GGA-PBE gives GeSi11 (P3m1) a calculated max. energy gap near EF of 0.398 eV and a calculated gap between the highest occupied and lowest unoccupied levels of 0.398 eV.
PET-OMat-S (machine-learned potential) gives a (110) slab of cadmium(II) telluride (11.7 Å thick) a surface energy of 0.19 J m⁻².
GGA-PBEsol predicts that a (0001) slab of Ti3Zr (P6_3/mmc) (7.0 Å thick) has a density of states within about 0.2 eV of the Fermi energy of 1.915 states/eV per atom.
GGA-PBEsol gives a (11-20) slab of Zn3BeS3Se (R3m) (9.4 Å thick) an avg. NN distance rNN of 2.215 Å, a separation of the film's two opposite outermost atomic planes of 8.427 Å and a closest atom–atom distance of 2.015 Å.